{"compound": "CsVS3", "space_group": "P-1", "method": "r2SCAN+rVV10", "mean atomic volume [Å3/atom]": 26.9}
{"compound": "AgTl2GeBr5", "space_group": "Cmc21, orthorhombic", "method": "r2SCAN+rVV10", "mean atomic volume [Å3/atom]": 30.4}
{"compound": "BaAuSnTe3", "space_group": "P21/m", "method": "r2SCAN+rVV10", "mean atomic volume [Å3/atom]": 33.3}
{"compound": "Al2PtPdCa", "space_group": "P4/nmm, tetragonal", "method": "DFT (r2SCAN)", "mean atomic volume [Å3/atom]": 18.7}